Within DFT (r2SCAN), SrPdAl (Pbcm) is found to have a mean Bader charge on strontium atoms of 1.27 e, a mean Bader charge on palladium atoms of -2.17 e and a mean Bader charge on aluminum atoms of 0.91 e.

Within DFT (r2SCAN), Zr₆C₃O₂N (C2/m) (remark: metallic, and in good metals electrons carry most of the heat) is found to have a B/G ratio of 1.57, a speed of longitudinal sound waves of 7.72 km s⁻¹, a transverse sound velocity of 4.53 km s⁻¹, a Debye velocity of 5.02 km s⁻¹, a Debye temperature of 642 K and a minimum lattice contribution to the thermal conductivity of 1.7 W/(m·K).

Within r2SCAN shifted to the HSE06 gap, KBS2 (R-3c) is found to have a RI (long-wavelength limit) of 1.91, a high-frequency dielectric constant of 3.65, an optical constant n at 589 nm of 1.98, a Δn (long-wavelength limit) of 0.345, a birefringence (λ = 589 nm) of 0.402 and a reciprocal dispersive power of 18.

Tl₂GeF₇ (P1) was studied in DFT (r2SCAN), where its average Bader volume per Tl atom equals 27.7 Å^3, its average Bader volume per Ge atom equals 5.5 Å^3 and its average Bader volume per F atom equals 15.4 Å^3.

La₂Mg₄RuPt (Amm2) was studied in DFT (r2SCAN), where its mean Bader charge on lanthanum atoms equals 1.13 e, its mean Bader charge on magnesium atoms equals 1.05 e, its mean Bader charge on ruthenium atoms equals -3.28 e and its mean Bader charge on platinum atoms equals -3.17 e.

Within DFT (r2SCAN), V₂WFe (Pmma) is found to have a 3d orbital population per V atom (occupied states) of 3.9, a band center ε_3d − EF of occupied V states of -2.02 eV, a 5d orbital population per W atom (occupied states) of 5.1, a band center ε_5d − EF of occupied W states of -2.47 eV, a 3d orbital population per Fe atom (occupied states) of 6.7 and a band center ε_3d − EF of occupied Fe states of -2.77 eV.

Within DFT (r2SCAN), Sc₃CoGa₃Si₂ (P6̄2m) is found to have an absorptive part of the interband relative permittivity at 0.5 eV of 19, an absorptive part of the interband relative permittivity at 0.75 eV of 8.8, an absorptive part of the interband relative permittivity at 1 eV of 20, an absorptive part of the interband relative permittivity at 1.25 eV of 20, an absorptive part of the interband relative permittivity at 1.5 eV of 24 and an absorptive part of the interband relative permittivity at 2 eV of 23.

Ba₂YHfO₆ (Fm3̄m) was studied in DFT (r2SCAN), where its absolute local spin moment on O including SOC equals 0.17 μ_B and its total spin mag. moment incl. SO coupling equals 0.99 μB per formula unit.

NiAs₂O₆ (P3̄1m) was studied in r2SCAN+U, where its B/G ratio equals 1.82, its speed of longitudinal sound waves equals 7.26 km s⁻¹, its transverse sound velocity equals 4.09 km s⁻¹, its Debye velocity equals 4.55 km s⁻¹, its Debye temperature equals 634 K and its minimum lattice contribution to the thermal conductivity equals 1.9 W/(m·K).

Sr₂AcAlO₅ (I4/mcm) was studied in DFT (r2SCAN), where its average Bader volume per Sr atom equals 15.4 Å^3, its average Bader volume per Al atom equals 3.4 Å^3, its average Bader volume per Ac atom equals 21.4 Å^3 and its average Bader volume per O atom equals 14.8 Å^3.

Au₇ZnAl₂ (I4/mmm) was studied in DFT (r2SCAN), where its theoretical Eg^SOC equals 0.00 eV.

Within DFT (r2SCAN), RbK2AgF6 (P21/c) is found to have a conduction-band effective mass along b of 9.6 m_e and an a-axis electron effective mass of 12 m_e.

WNi₄Pd (F4̄3m) was studied in DFT (r2SCAN), where its real part of the relative permittivity at 633 nm equals -0.55 and its imaginary relative permittivity (2nk) at 633 nm equals 37.

C₁₆H₁₁F₃N₂O₃ (P1̄) was studied in r2SCAN+rVV10 shifted to the HSE06 gap, where its direct absorption edge (α = 1 μm⁻¹) equals 3.36 eV, its theoretical absorption edge offset above Eg equals 0.01 eV, its direct absorption edge (α = 10 μm⁻¹) equals 3.36 eV, its absorption coefficient at 589 nm from direct transitions equals 0.00 per μm and its ideal solar cell efficiency for a 0.5 μm thick absorber with direct absorption only equals 1.9 %.

SrSn(PO₄)₂ (C2/c) was studied in DFT (r2SCAN), where its theoretical Eg (direct) equals 4.85 eV and its theoretical Eg^SOC equals 4.68 eV. Measurements on SrSn(PO4)2 (phase not stated) find an optical gap of 3.76 eV (UV absorption edge, UV-Vis absorption).

EuCuOSe (P4/nmm) was studied in DFT (r2SCAN), where its average Bader volume per Eu atom equals 17.0 Å^3, its average Bader volume per Cu atom equals 13.4 Å^3, its average Bader volume per O atom equals 13.1 Å^3 and its average Bader volume per Se atom equals 26.8 Å^3.